Q: What does r²SCAN give for an O vacancy with added H near the interface of amorphous ZrO2 on amorphous Al2O3 (5.4 Å into the amorphous ZrO2 from interface 1) (remark: one site in one model; shallow levels aren't counted; the passivant doesn't stay bonded at the defect; includes a wider rearrangement of the stack; its depth differs with its charge)?
A: The energetically favored charge state with the Fermi level at the top of the valence band of amorphous ZrO₂ is 3 e and the stable defect charge for the Fermi level at the bottom of the conduction band of amorphous ZrO₂ is -1 e.

Q: What does HSE06 give for an O vacancy with added N near the interface of amorphous ZrO2 on amorphous SiO2 (0.3 Å into the amorphous ZrO2 from interface 1) (remark: one site in one model; shallow levels aren't counted; the passivant doesn't stay bonded at the defect; the defect moves or rebonds away from this site; includes a wider rearrangement of the stack; a more oxidized form may be more stable; a charge that is stable in HSE06 wasn't tried in r2SCAN)?
A: The energetically favored charge state with the Fermi level at the top of the valence band of amorphous ZrO₂ is 5 e and the stable defect charge for the Fermi level at the bottom of the conduction band of amorphous ZrO₂ is -1 e.